{"compound": "Li2CuSn", "space_group": "F-43m", "method": "r2SCAN", "density of states at the Fermi level [per eV per atom]": 0.25}
{"compound": "BaPdZn₁₁", "space_group": "C2/m", "method": "r2SCAN", "density of states at the Fermi level [per eV per atom]": 0.41}
{"compound": "TiNbSi2Sb2", "space_group": "P4mm", "method": "r2SCAN", "density of states at the Fermi level [per eV per atom]": 0.31}
{"compound": "Sc2CuAl3", "space_group": "P63/mmc", "method": "r2SCAN", "density of states at the Fermi level [per eV per atom]": 0.64}
{"compound": "CuPdRhSe4", "space_group": "Imma", "method": "r2SCAN", "density of states at the Fermi level [per eV per atom]": 0.32}
{"compound": "NbCo₁₀B₃", "space_group": "Fm-3m", "method": "r2SCAN", "density of states at the Fermi level [per eV per atom]": 0.36}
{"compound": "HfRhIrCu", "space_group": "Pmmm", "method": "r2SCAN", "density of states at the Fermi level [per eV per atom]": 0.90}
{"compound": "Pd₆AgSn", "space_group": "P4/mmm", "method": "r2SCAN", "density of states at the Fermi level [per eV per atom]": 0.73}